Q: What does r²SCAN give for tetragonal Sc2AgAu2Zn3 in P-4m2?
A: The ⟨V_Bader⟩(Sc) is 10.6 Å3, the ⟨V_Bader⟩(Ag) is 19.7 Å3, the ⟨V_Bader⟩(Au) is 24.4 Å3 and the ⟨V_Bader⟩(Zn) is 15.2 Å3.

Q: What does r²SCAN give for rhombohedral Ir2S3 in R-3c?
A: The formation energy is -0.5 eV per atom.
When Ir2S3 (Pbcn) is measured, the formation enthalpy is -234 kJ/mol, or -0.485 eV/atom.

Q: What does r2SCAN shifted to the HSE06 gap give for β-NbON?
A: The long-wavelength refractive index is 2.90, the optical permittivity ε_opt is 8.43, the n at 589 nm is 3.11, the long-wavelength birefringence is 0.212, the Δn at 589 nm is 0.274 and the V-number is 11.

Q: What does r2SCAN+rVV10 give for hexagonal Ba3Sr3As2P4 in P-62m?
A: The Ba 5p orbital occupancy per atom is 6.0, the centre of gravity of the occupied Ba 5p states with respect to the top of the valence band is -12.90 eV, the As 4s orbital occupancy per atom is 1.7, the centre of gravity of the occupied As 4s states with respect to the top of the valence band is -9.79 eV, the As 4p orbital occupancy per atom is 4.5 and the centre of gravity of the occupied As 4p states with respect to the top of the valence band is -1.77 eV.

Q: What does r²SCAN give for Sc8Ge3Se4S in R-3m?
A: The Sc 3d orbital occupancy per atom is 1.8, the band center ε_3d − E_F of occupied Sc states is -2.93 eV, the Ge 4s orbital occupancy per atom is 1.4, the band center ε_4s − E_F of occupied Ge states is -8.72 eV, the Ge 4p orbital occupancy per atom is 3.4 and the band center ε_4p − E_F of occupied Ge states is -2.17 eV.

Q: What does r²SCAN give for orthorhombic MnAsSe in Pmn2_1 (remark: metallic, and in good metals electrons carry most of the heat)?
A: The bulk modulus divided by modulus of rigidity is 1.85, the P-wave velocity V_P is 4.31 km s⁻¹, the transverse acoustic velocity is 2.42 km s⁻¹, the average sound speed v_avg is 2.69 km s⁻¹, the T_Debye is 292 K and the lower limit of lattice thermal conductivity is 0.68 W/(m·K).

Q: What does r²SCAN give for NiPd6Cu2 in Fmmm?
A: The magnetization is 0.19 T and the P(E_F) is -30 %.

Task: estimate the r2SCAN+rVV10 result for Mn3TeS8 in R-3m.
Answer: Drude plasma energy ħΩ_p 1.50 eV, RMS Fermi velocity 2.74 ×10⁵ m/s, ρ_0 × λ 63.7 ×10⁻¹⁶ Ω m², minimum unscreened plasma frequency 1.26 eV, maximum plasma frequency 1.61 eV and electrical resistivity times electron mean free path (ρ·λ) for transport along the best axis 56.9 ×10⁻¹⁶ Ω m²